bare Ru(0001) slab, reaction Hf(NMe2)4 → C8H23HfN4* + H* (by C-H scission; Hf(NMe2)4 = tetrakis(dimethylamido)hafnium) at a full inhibitor layer of phenol (bound by phenol → C6H5O* + ½ H2; 2.5 per nm²), 1.57 nm² cell; r2SCAN+rVV10; net Bader charge of the reacting Ru atom at the TS 0.02 e; net Bader charge of the reacting C atom at the TS 0.58 e; net Bader charge of the reacting H atom at the TS -0.14 e